Simulation summary

GGA-PBEsol run on Ruddlesden-Popper phase Sr3Zr2O7, (001) film at +2% biaxial strain, space group Cmc21, the ideal Ruddlesden-Popper cell's axes a ≤ b (remark: not checked against measurements) finished: average Zr polar off-centering along a = 0.035 Å, average polar displacement of Zr along b = 0.035 Å, mean Zr polar displacement along the c axis = 0.000 Å
GGA-PBEsol run on perovskite-type BaZrO3 in which calcium replaces 6 of the barium atoms in 8 formula units, single SQS cell, stress σ = 0, SG P42mc, pseudocubic setting with a ≤ b ≤ c (remark: not checked against measurements; the perovskite cell's tilts and polarity may come from its cation order; includes local shifts around the defects) finished: average Zr polar off-centering along a = 0.078 Å, average polar displacement of Zr along b = 0.000 Å, mean Zr polar displacement along the c axis = 0.000 Å